Simulation summary

* rutile TiO2 with 1 Mg for Ti and 1 W for Ti in 8 formula units, lowest arrangement found, stress-free, space group P1: r2SCAN+rVV10 (remark: not checked against measurements) VBM O fraction 0.98, fractional contribution of titanium to the conduction band edge 0.75, fractional contribution of tungsten to the conduction band edge 0.18, fractional contribution of oxygen to the conduction band edge 0.07
* bare (110)-oriented molybdenum surface, intact adsorbed MeOH, coverage 0.89 per nm²: r2SCAN on r2SCAN+rVV10 geometries (remark: at best metastable, as a reacted form is lower) work function of the adsorbate-covered surface 3.91 eV
* Rh2 cluster on Rh(111), lowest heaped or upright form: DFT-PBEsol d_min(Rh-Rh) in the cluster 2.21 angstrom, shortest interatomic distance to Rh in the surface 2.42 angstrom, cluster net charge from Bader analysis 0.06 e, Hirshfeld-partitioned net spin moment on the supported cluster 1.5 μB, cluster adhesion energy referenced to the unrelaxed gas-phase cluster in its supported shape (positive means bound) 4.03 eV
* TaN (P-6m2), dissolved Mo, rich limits set by the pure elements or spontaneous vacancies, ignoring other compounds: RPBE on r2SCAN geometries (remark: the same calculation in r2SCAN missed its lab check) Q (V_Ta mechanism, equilibrium, Ta-rich, from the most stable site) 6.21 eV, equilibrium E_a for Ta-vacancy-assisted diffusion from the ground-state site, N-rich 4.32 eV
* ion-pair dissociation channel e⁻ + N₂F₄ → NF₂⁻ + NF₂⁺ + e⁻ (gas phase), parent molecule: tetrafluorohydrazine: PBE0-D3(BJ)//ωB97X-D3(BJ) (remark: not checked against measurements) thermochemical threshold at 0 K 11.50 eV
* Ge₂Hf₃ (No. 127), r2SCAN structure: PBEsol + Boltzmann transport with a constant mean free path (remark: not checked against measurements) transverse ordinary magnetoresistance Δρ/ρ_0 (three-axis mean, B × mean free path = 100 T·nm) 0.93 %, transverse ordinary magnetoresistance Δρ/ρ_0 (three-axis mean, B × mean free path = 1000 T·nm) 31 %, ordinary (orbital) longitudinal magnetoresistance averaged over three axes at a field–mean-free-path product of 100 T nm 0.33 %, ordinary (orbital) longitudinal magnetoresistance averaged over three axes at a field–mean-free-path product of 1000 T nm 7.0 %
* Cu (111), bare, reaction HfCp(NMe2)3 → C11H22HfN3* + H* (by C-H scission; HfCp(NMe2)3 = (cyclopentadienyl)tris(dimethylamido)hafnium) at a full inhibitor layer of butylamine (bound by BuNH2 → C4H10N* + ½ H2; 6.1 per nm²), less one molecule per cell,, 1.48 nm² cell, gas at 10 Pa: transition-state theory on r2SCAN+rVV10 (remark: not checked against measurements; a higher saddle may lie on the way; a product has no bond to the surface, and might desorb; a surface atom is drawn up, over an unknown barrier; an unconfirmed saddle; assumes that the H is carried off; with estimated vibrations) base-10 logarithm of the per-site net rate in s⁻¹ at 150 °C, assuming no competing reactions -25.8, base-10 logarithm of the per-site net rate in s⁻¹ at 250 °C, assuming no competing reactions -21.4, base-10 logarithm of the per-site net rate in s⁻¹ at 350 °C, assuming no competing reactions -18.3
* AlN(101̄0) with Al-NH₂ and N-H surface groups, one on each top Al and N atom, reaction N-H* + N-AlMe(OiPr)* → (N)2Al(OiPr)* + CH4 (later ligand exchange; following N-H* + AlMe2(OiPr) → N-AlMe(OiPr)* + CH4; the grafted Al is bonded to one N and one NH2 of the surface), 0.93 nm² cell: r2SCAN+rVV10 net charge of the reacting N atom from Bader analysis of the transition state -1.79 e, net charge of the reacting H atom from Bader analysis of the transition state 0.31 e, net charge of the reacting Al atom from Bader analysis of the transition state 2.54 e, net charge of the reacting C atom from Bader analysis of the transition state -0.48 e
* silicon (100) surface (2×1) whose dimers each carry one hydrogen atom and one NH₂ group, with all the groups on the same side of the row, O atom (in C5H8O2; bonded to C, and to Si of the surface; accepting an H bond from O) of reacted acetylacetone (enol) (inserted into a surface Si-Si bond), coverage 0.85 per nm²: HSE06 ΔSCF on r2SCAN+rVV10 geometries (remark: not checked against measurements; other products may be lower) O 1s binding energy shift relative to O bonded to C in gas-phase acetylacetone -1.33 eV
* isolated neutral Ca–Os atom pair, lowest electronic state found, head-on collision, by centre-of-mass energy: scalar-relativistic MP2 (remark: not checked against measurements; lacks spin-orbit coupling, which matters here; far from CCSD(T), as second order isn't enough) r_min at 3 eV 1.698 angstrom, r_min at 10 eV 1.502 angstrom, r_min at 30 eV 1.307 angstrom
* gas-phase dissociative ionization e⁻ + GeH2Me → GeH2 + CH3⁺ + 2 e⁻: r2SCAN-D4//ωB97X-D3(BJ) (remark: not checked against measurements) thermochemical threshold at 0 K 12.34 eV
* monolayer of MoS2, one impact of a neutral 25 eV Ar atom, incident along the normal, aimed at a point 0.1 Å from the highest Mo atom, on a line that passes 1.77 Å from S at the top and 1.80 Å from S at the top, slab at 0 K, at the moment of the greatest force on the projectile: PBEsol on r2SCAN geometries (remark: not checked against measurements; one trajectory, not a mean) E_pot relative to the resting slab plus the isolated projectile 16.02 eV
* Mo at the Σ7 (21-30)[0001] symmetric tilt grain boundary in hcp Ru, one solute atom per 0.61 nm²: DFT-r2SCAN (remark: not checked against measurements; the host has moments that may be an artifact) free-surface segregation energy, ΔE_seg^FS, relative to substitutional solute in bulk Ru, for the lowest-energy site on either fracture surface (negative = segregation favored) -0.31 eV
* amorphous InGaZnO4 of low density (5.53 g/cm³), Zn atom (bonded to 4 O; 3.03 Å from the defect) at an O vacancy holding one H (charge -1; as H on metal; the missing O was bonded to 1 In, 2 Ga and 1 Zn; nearest metals Ga at 1.8 Å, In at 2.5 Å, Ga at 2.5 Å, Zn at 2.7 Å and Zn at 2.9 Å): LAK on r2SCAN geometries (remark: such values missed their lab check; a learned potential made the glass; it may ionize in a larger cell; metals trap two of the electrons, and in HSE06 such forms are almost never as stable as charge +1; includes a lasting rearrangement of the glass) ⁶⁷Zn quadrupolar coupling constant C_Q -22.5 MHz
* polar orthorhombic Hf₀.₅Zr₀.₅O₂ (space group 29) with a cation-site Si fraction of 9.38%, stress-free, one quasi-random Zr15Hf14Si3O64 cell: r2SCAN+rVV10 ECN of O 2.9, average first-shell bond length of O 2.054 angstrom
* the reaction CH* → C* + H* on Pt(111): optB88-vdW//rev-vdW-DF2 (remark: not checked against measurements) reaction energy with each species adsorbed separately 0.55 eV
* otherwise bare GaN(101̄0) slab with adsorbed ethanethiol, coverage 1.01 per nm², reacted: split into C2H5S (on Ga) and H (on N), 1 S-H bond opened: HSE06-D3//r2SCAN+rVV10 (remark: not checked against measurements; other products may be lower) E_ads for reactive adsorption from the gas phase (negative if exothermic) -2.99 eV
* Co(PF₃)₃(ads) → Co(PF₃)₂(ads) + PF₃(ads) on mixed-terminated (Co/Si) CoSi(100): optB88-vdW//rev-vdW-DF2 (remark: this method puts whole depositions too far uphill; a bond is so stretched that an adsorbate may be little more than its pieces) reaction energy with each species adsorbed separately -1.08 eV
* bond-cleaving attack of water, assisted by ethylenediamine (en), on the Si–N bond of the Si3N4 cluster model Si(NH₂)₃-NH₂ in the aqueous phase, 3 further explicit waters, etchant at 1 mol/L, associative path: PBE0-D3(BJ)/SMD//B3LYP-D4 (remark: this method missed its lab check; ωB97M-V's Si-N barriers are far below those from measured etch rates) Gibbs free energy of activation ΔG‡ at 25 °C for the greatest climb from the reactants or any previously reached minimum 51.0 kJ mol⁻¹, lg(k/s⁻¹) per bond from Eyring theory at 25 °C and c(etchant) = 1 mol/L 3.9
* aqueous [BF(OH)2-OH]⁻, before any attack on the bond shown by the dash: ωB97M-V/SMD//B3LYP-D4 Wiberg bond index of the B–O bond to the leaving group 0.79, IAO charge on the central B atom 0.96 e, leaving O atom charge (IAO) -0.85 e, HOMO level -10.556 eV, orbital energy of the possibly diffuse LUMO 0.784 eV
* amorphous In-Zn mixed oxide with a molar In-to-Zn ratio of 1:3, O atom (bonded to 2 In and 2 Zn; 3.73 Å from the defect) at an O vacancy holding two H (charge +2; as one H on metal and a hydroxyl; the missing O was bonded to 1 In and 3 Zn; nearest metals Zn at 1.9 Å, Zn at 1.9 Å, In at 2.4 Å, Zn at 2.5 Å and Zn at 3.0 Å): LAK on r2SCAN geometries (remark: such values missed their lab check; a learned potential made the glass) ¹⁷O quadrupolar coupling constant C_Q 3.10 MHz
* HF pathway for Si–O cleavage of the SiO_xN_y model cluster Si(NHSiH₃)₂(OH)-OSiH₃ in water, 3 further explicit waters, etchant at 1 mol/L, an alternative to the lowest path found, associative path: ωB97M-V/C-PCM//B3LYP-D4 (remark: this method missed its lab check) Gibbs free energy of activation ΔG‡ at 25 °C for the greatest climb from the reactants or any previously reached minimum 60.0 kJ mol⁻¹
* vanadium on Hf's site in free-standing monolayer 1T-HfSe2: rev-vdW-DF2 (remark: such values missed their lab check) (-1/-2) double acceptor level above the valence band 0.74 eV, (-1/-2) double acceptor level below the conduction band -0.17 eV, ε(-1/-2) − E_vac -4.96 eV
* HfN (No. 225), silicon dopant on a hafnium site, rich limits set by the pure elements or spontaneous vacancies, ignoring other compounds: PBEsol on r2SCAN geometries (remark: not checked against measurements) E_sol(Si), Hf-rich, μ_Si = E_bulk(Si) 4.17 eV, E_sol(Si), N-rich, μ_Si = E_bulk(Si) 2.27 eV